crystal; space group; case; method; remark; result
Tm2MgCS2; P-3m1; against: TiO2; G0W0 from r²SCAN; 4f levels left out; calculated G₀W₀ gap 1.36 eV
N₂O₄; P2₁/c; -; r²SCAN+rVV10; -; magnetization M 0.0 μB/atom
Cs₂ZrTi₃O₉; P6₃/m; -; r²SCANh; -; magnetization M 0.0 μB/atom
ordered TaGa₂.₅Al₀.₅; P2₁; -; r²SCAN+rVV10; -; "shear modulus 103 GPa; Young's modulus (Y) 251 GPa"
Mg2PtSn2O8; C2/m; (100) surface, slab: large; the study of adsorption in HSE06 (starting from r²SCAN's structures); -; OH adsorption energy (HSE06) 2.03 eV
VMn₂Ir₃Au₂; Pmma; -; r²SCAN; the magnetic order is undecided; magnetization M 0.0 μB/atom
LiCa7Fe8Te8O48; P1; -; r²SCAN+U; the magnetic order is undecided; magnetization M 0.4 μB/atom
Zr₁₆O₇N₁₇; P1; -; r²SCAN; -; atomic volume 13 Å³/atom